Computed values

YAu<sub>8</sub>Al<sub>2</sub> [C2/m], La<sub>Y</sub> center, sublattice concentration 1/4
functional: N12
remark: doubtful: it includes the strain energy of another functional's geometry
energy of substitution: 0.1 eV

InGaZnO<sub>4</sub> [R3m], Se<sub>Ga</sub> center, sublattice concentration 1/4
functional: vdW-DF-C09
remark: doubtful: it includes the strain energy of another functional's geometry
energy of substitution: 5.8 eV

wolframite-type ScTaO<sub>4</sub>, Lu<sub>Sc</sub> center, sublattice concentration 1/4
functional: PBEsol
energy of substitution: 0.0 eV

InVO<sub>4</sub>-V, Al<sub>In</sub> center, sublattice concentration 1/4
functional: HSE06
remark: doubtful: it includes the strain energy of another functional's geometry
energy of substitution: -2.9 eV

Cu<sub>3</sub>AsS<sub>2</sub>Se<sub>2</sub> [Fmm2], Ge<sub>As</sub> center, sublattice concentration 1/4
functional: PET-OMat-S (machine-learned potential)
energy of substitution: -1.0 eV

HfSn<sub>3</sub>S<sub>7</sub>Se [R3m], Sb<sub>Sn</sub> center, sublattice concentration 1/12
functional: HSE06
remark: doubtful: it includes the strain energy of another functional's geometry
energy of substitution: 1.1 eV

YbB<sub>2</sub> [P6/mmm], Ga<sub>B</sub> center, sublattice concentration 1/36
functional: PBEsol
energy of substitution: 1.2 eV

Ag<sub>2</sub>HgGeTe<sub>4</sub> [I-4], Cd<sub>Ag</sub> center (site 1 of 2), sublattice concentration 1/8
functional: HSE06
remark: doubtful: it includes the strain energy of another functional's geometry
energy of substitution: 0.1 eV

CoAg4Al3 [Pmm2], Fe substituting for Co, 1 in 4
functional: BEEF-vdW
remark: doubtful: it includes the strain energy of another functional's geometry
energy of substitution: 0.3 eV

BaZn5 [Cmcm], Ca substituting for Ba, 1 in 4
functional: HSE06
energy of substitution: 0.2 eV

Y<sub>2</sub>Sc<sub>3</sub>In<sub>3</sub>N<sub>8</sub> [C2/m], Lu<sub>Y</sub> center, sublattice concentration 1/4
functional: HSE06
energy of substitution: -0.2 eV

MgRh<sub>2</sub>BiO<sub>6</sub> [R3], F<sub>O</sub> center (3-fold site), sublattice concentration 1/24
functional: r2SCAN+rVV10
energy of substitution: -0.8 eV

Cs<sub>2</sub>HfBrI<sub>5</sub> [I4mm], S<sub>Br</sub> center, sublattice concentration 1/4
functional: r2SCAN+rVV10
remark: doubtful: it includes the strain energy of another functional's geometry
energy of substitution: 2.4 eV

YCuS<sub>2</sub> [P2<sub>1</sub>2<sub>1</sub>2<sub>1</sub>], N<sub>S</sub> center (site 1 of 2), sublattice concentration 1/16
functional: PBEsol
energy of substitution: 2.1 eV

TiCoGe [Pnma], Si<sub>Ge</sub> center, sublattice concentration 1/8
functional: PBEsol
energy of substitution: -0.6 eV

A15 Nb<sub>3</sub>Sn [Pm-3n], W<sub>Sn</sub> center, sublattice concentration 1/8
functional: PET-MAD-S 1.6 (machine-learned potential)
energy of substitution: 0.9 eV

VAl<sub>2</sub>B<sub>2</sub>O<sub>7</sub> [R32], W<sub>V</sub> center, sublattice concentration 1/4
functional: HSE06
remark: doubtful: it includes the strain energy of another functional's geometry
energy of substitution: 7.0 eV

Pt<sub>2</sub>PdAl [P4/mbm], Co<sub>Pt</sub> center, sublattice concentration 1/16
functional: PET-OMat-S (machine-learned potential)
energy of substitution: 0.8 eV

wolframite-type NiMoO<sub>4</sub> [P2/c], Hf<sub>Ni</sub> center, sublattice concentration 1/4
functional: r2SCAN
remark: not the ground state; doubtful
energy of substitution: -5.6 eV

Nb<sub>3</sub>Au<sub>2</sub> [I4/mmm], Pt<sub>Nb</sub> center (next to 2 Au and 12 Nb), sublattice concentration 1/15
functional: r2SCAN+SOC
energy of substitution: 0.0 eV

CuInSiSe<sub>4</sub> [I-4], Al<sub>Si</sub> center, sublattice concentration 1/5
functional: r2SCAN
energy of substitution: -0.6 eV

Ti6Pt7Al16 [Fm-3m], Si substituting for Al (13-fold site), 1 in 16
functional: r2SCAN
energy of substitution: 1.3 eV

Ti<sub>3</sub>Al<sub>7</sub> [P-1], In<sub>Al</sub> center (site 3 of 4), sublattice concentration 1/21
functional: r2SCAN+SOC
remark: doubtful: it includes the strain energy of another functional's geometry
energy of substitution: 0.7 eV

Hf5Rh4Zn [P4/mmm], Zr substituting for Hf (site 1 of 3), 1 in 20
functional: r2SCAN+D3(BJ)+SOC
remark: doubtful: it includes the strain energy of another functional's geometry
energy of substitution: 0.2 eV